1. monoclinic HfO2, point defect Sn_{Hf}, spin magnetic moments of 0 and 1 μB in charge states 0 and -1, respectively: HISS (remark: one charge is never the lowest (negative U); the host also self-traps holes; such values missed their lab check) photon energy of vertical emission on hole capture at charge -1, if radiative 4.01 eV